HSE06-D3(BJ)//r²SCAN+rVV10 with a CCSD(T) cluster correction gives the etch step (*O)3SiF + H2O(g) → (*O)2SiF(OH) + *OH (H2O breaking the Si-O back bond; biaxially strained by -4%) on α-cristobalite SiO2(101) at a single-silanol coverage of 4.9 groups/nm² (1.50 nm² supercell) (remark: r2SCAN+rVV10 missed its lab check on barriers) an energy barrier from the adsorbed reactants to the transition state of 2.07 eV, an energy of the transition state with respect to the infinitely separated reactants of 1.42 eV and a ΔE‡_rev of 1.61 eV.